RPBE-D3//r2SCAN+rVV10 predicts that Ru(acac)3 adsorbed on hydroxylated anatase TiO2(001), with 4.7 terminal OH per nm² (coverage 0.39 × 10¹⁴ cm⁻², molecular state) (remark: not checked against measurements; the gap nearly closes, so it's sensitive to the cell and method; the real surface's reconstruction is left out) has an adsorption energy (negative if bound) of -1.37 eV. HSE06 on r2SCAN geometries predicts that an O atom (bonded to 3 In and 1 Zn at 2.12 to 2.18 Å) in In-Ga-Zn oxide (amorphous, 10:1:1 metal atomic ratio) (undefected host, quenched structure no. 7) (remark: such values missed their lab check; a learned potential made the glass) has a quadrupole coupling C_Q of ¹⁷O of 2.72 MHz.